DFT results

rhombohedral titanium tantalum zinc carbide (TiTaZnC) (R3m), (11-20) face, d_slab = 9.2 Å by DFT-HSE06 → calculated band gap 0.00 eV
ZrNbGa (I4/mmm), (100) surface, 9.6 Å film by HSE12s → calculated band gap 0.00 eV
rhombohedral CdZn4Se2Te3 (R3m) by HISS → calculated band gap 1.43 eV
(11-20)-oriented ε-Fe2N-type ditungsten carbide surface, d_slab = 7.8 Å by r²SCAN+SOC → calculated band gap 0.00 eV [experiment: bulk W2C (hexagonal): band gap 0 eV (a metal, no gap)]
orthorhombic strontium cadmium oxide (Sr2CdO3) (Immm) by sX-LDA → calculated band gap 3.02 eV
hexagonal hafnium platinum selenide (Hf6PtSe2) (P-62m) by DFT-r2SCAN → calculated band gap 0.00 eV
monoclinic InNbO4 (indium niobate) (P2/c) by OFR2 → calculated band gap 3.31 eV
tetragonal Co2PtNi2Al5 intermetallic (P4/mmm), (101) face, d_slab = 5.5 Å by DFT-HSE06 → calculated band gap 0.00 eV
Sn3AsTe2, (110) slab, ca. 12 Å thick, in the ordered crystal's own setting, outermost Sn sites occupied by Hf by HSE12s → calculated band gap 0.16 eV
tetragonal SrNiGeN (P4/nmm) by DFT-PBEsol → calculated band gap 0.00 eV
rhombohedral Zr2C (dizirconium carbide) (R-3m), (11-20) face, d_slab = 6.6 Å by DFT-HSE06 → calculated band gap 0.00 eV
tetragonal Hf3In4 intermetallic (P4/mbm), (110) face, d_slab = 14.3 Å by DFT-HSE06 → calculated band gap 0.00 eV